Calculated properties

When YSn3 (Fm-3m) (under an applied pressure of 3 GPa) is calculated with RPBE, the density of states within about 0.2 eV of the Fermi energy is 0.700 states/eV per atom.

We ran WC on calcite-type vanadium borate (spin polarisation off) and found that its density of states within about 0.2 eV of the Fermi energy is 1.397 states/eV per atom.

When TaVH (Cm) is calculated with optB88-vdW, the density of states within about 0.2 eV of the Fermi energy is 0.640 states/eV per atom and the average electron speed at the Fermi level is 4.350 10⁵ m/s.

When hexagonal close-packed palladium (under an applied pressure of 6 GPa) is calculated with LDA, the density of states within about 0.2 eV of the Fermi energy is 2.125 states/eV per atom and the average electron speed at the Fermi level is 2.504 10⁵ m/s.

We ran WC on LiMgPtSn (F-43m) and found that its density of states within about 0.2 eV of the Fermi energy is 0.270 states/eV per atom and its average electron speed at the Fermi level is 9.743 10⁵ m/s.

We ran rSCAN on GeSi3C3Sn (Pm) (-2.4% biaxial strain parallel to (010)) and found that its density of states within about 0.2 eV of the Fermi energy is 0.029 states/eV per atom.

We ran LDA on ZrTiSe4 (P2/m) (+3% biaxial strain in the (100) plane) (remark: doubtful) and found that its density of states within about 0.2 eV of the Fermi energy is 0.197 states/eV per atom.

We ran PBE on IrAgGa6 (P-6m2) (under an applied pressure of 6 GPa) and found that its density of states within about 0.2 eV of the Fermi energy is 0.382 states/eV per atom.

When CuZn2O3 (P3m1) is calculated with LDA, the density of states within about 0.2 eV of the Fermi energy is 0.520 states/eV per atom.

We ran PBEsol on PbGe (F-43m) and found that its density of states within about 0.2 eV of the Fermi energy is 0.175 states/eV per atom and its average electron speed at the Fermi level is 8.274 10⁵ m/s.

When fcc calcium (under an applied pressure of 1 GPa) is calculated with LDA, the density of states within about 0.2 eV of the Fermi energy is 1.146 states/eV per atom, the average electron speed at the Fermi level is 3.118 10⁵ m/s, the orientationally averaged unscreened plasma frequency is 2.979 eV and the orientation-averaged ρλ product is 15.81 10⁻¹⁶ Ω m².

We ran r2SCAN on ZrTi2N3 (I4/mmm) (+2% biaxial strain parallel to (001)) and found that its density of states within about 0.2 eV of the Fermi energy is 0.400 states/eV per atom, its E(ε) − E(0) is 15.72 meV atom⁻¹ and its ⟨σ_∥⟩ (tension positive) is 11.42 GPa.

When VW2CN2 (Cm) (+1.5% biaxial strain parallel to (010)) is calculated with r2SCAN, the density of states within about 0.2 eV of the Fermi energy is 0.342 states/eV per atom.

We ran LDA on CaCu5-type ThNi5 and found that its density of states within about 0.2 eV of the Fermi energy is 1.187 states/eV per atom, its near-E_F spin polarization is -12.07 % and its maximum local spin moment is 0.156 μB.

When ordered PdGe0.5Si0.5 (Pmn21) is calculated with LDA, the density of states within about 0.2 eV of the Fermi energy is 0.252 states/eV per atom.

When PdNiSi4 (R-3m) is calculated with PBE, the density of states within about 0.2 eV of the Fermi energy is 0.338 states/eV per atom, the G_VRH is 22.86 GPa, the Young's modulus (Voigt–Reuss–Hill average) is 64.87 GPa, the elastic stiffness coefficient c11 is 174.9 GPa, the elastic stiffness coefficient c12 is 105.2 GPa and the elastic stiffness coefficient c13 is 116.7 GPa.

We ran vdW-DF on Mo4CoPtNi2 (P4/mmm) (on the lattice of Fe4CoPtNi2) and found that its density of states within about 0.2 eV of the Fermi energy is 0.828 states/eV per atom.

We ran PBE on an atomically thin sheet of WRe2S6 and found that its density of states within about 0.2 eV of the Fermi energy is 0.828 states/eV per atom.

We ran LDA on MoGeSi (I4mm) (-3% biaxial strain in the (001) plane) and found that its density of states within about 0.2 eV of the Fermi energy is 0.169 states/eV per atom, its average electron speed at the Fermi level is 4.697 10⁵ m/s, its E(ε) − E(0) is 38.74 meV atom⁻¹ and its ⟨σ_∥⟩ (tension positive) is -15.54 GPa.

We ran LDA on LaY (P-6m2) (+3.6% biaxial strain in (0001), no Poisson relaxation) and found that its density of states within about 0.2 eV of the Fermi energy is 1.892 states/eV per atom, its average electron speed at the Fermi level is 2.714 10⁵ m/s and its ⟨σ_∥⟩ (tension positive) is 2.676 GPa.

We ran PBE on NbTi3Si2Ge2 (Pmmm) (+2.25% axial strain along [010] at fixed cross-section) (remark: doubtful: the k-mesh, or the interpolation on it, may be too coarse) and found that its density of states within about 0.2 eV of the Fermi energy is 0.612 states/eV per atom.

We ran WC on WMo5 (P2/m) (-1.5% strain applied along the [100] axis) and found that its density of states within about 0.2 eV of the Fermi energy is 0.589 states/eV per atom.

When InB3N2P2 (P3m1) is calculated with rev-vdW-DF2, the density of states within about 0.2 eV of the Fermi energy is 0.225 states/eV per atom.

We ran PBE on Ta3W4Ag (Pm) and found that its density of states within about 0.2 eV of the Fermi energy is 0.718 states/eV per atom.